Computed values

* KHg (space group P-1): DFT (r2SCAN) K 3p orbital occupancy per atom 6.0, occupied K 3p band centre relative to EF -15.75 eV, Hg 5d orbital occupancy per atom 10, occupied Hg 5d band centre relative to EF -7.58 eV
* BaMg9Ag2 (space group I41/amd): DFT (r2SCAN) Ba 5p orbital occupancy per atom 6.0, occupied Ba 5p band centre relative to EF -13.90 eV, Ag 4d orbital occupancy per atom 9.9, occupied Ag 4d band centre relative to EF -5.15 eV